Simulation summary

WPt3 [Pmmn], (100) surface, 9.1 Å film by r²SCAN -> mean nearest-neighbor separation 2.666 angstrom, slab thickness between the outermost nuclei 6.891 angstrom, shortest interatomic distance d<sub>min</sub> 2.607 angstrom
HfSi2, (0001) film, about 11 Å thick, with Zr for the outermost Hf by HSE (remark: doubtful) -> D(E) averaged from about 0.2 eV below to about 0.2 eV above E<sub>F</sub> 0.293 states/eV per atom
Ga3 N2 P1(11-20) surface [P3m1], 10.2 Å film by GGA-PBEsol -> electron affinity 4.5 eV
Au1 Ca4 Ir4 Ru3 [P2/m] by GGA-PBEsol -> bulk elastic modulus 161 GPa